Within DFT-HSE06, KCaMnBr$_{6}$ in #163 is found to have a maximum absolute site-projected moment within Mn spheres of 4.18 μB.

Na3MgF6 in R-3 was studied in DFT-HSE06, where its maximum absolute site-projected moment within F spheres equals 0.18 μB.

Within DFT-HSE06, KCe$_{2}$InBr$_{8}$ in #10 is found to have a maximum absolute site-projected moment within Ce spheres of 0.99 μB.

Ba$_{3}$MgPt$_{2}$O$_{9}$ in #194 was studied in DFT-HSE06, where its maximum absolute site-projected moment within Pt spheres equals 0.35 μB and its maximum absolute site-projected moment within O spheres equals 0.24 μB.

Within DFT-HSE06, RbCu4F8 in C2/m is found to have a maximum absolute site-projected moment within Cu spheres of 0.69 μB.

MnOF$_{2}$ in #14 was studied in DFT-HSE06, where its maximum absolute site-projected moment within Mn spheres equals 3.99 μB and its maximum absolute site-projected moment within O spheres equals 0.47 μB.

Within DFT-HSE06, Sr$_{5}$Co$_{3}$F$_{19}$ in #9 is found to have a maximum absolute site-projected moment within Co spheres of 3.20 μB and a maximum absolute site-projected moment within F spheres of 0.15 μB.

NaSrFe$_{2}$Cl$_{8}$ in #12 was studied in DFT-HSE06, where its maximum absolute site-projected moment within Fe spheres equals 4.07 μB and its maximum absolute site-projected moment within Cl spheres equals 0.21 μB.

Na$_{6}$AgCl$_{8}$ in #225 was studied in DFT-HSE06, where its maximum absolute site-projected moment within Ag spheres equals 0.42 μB.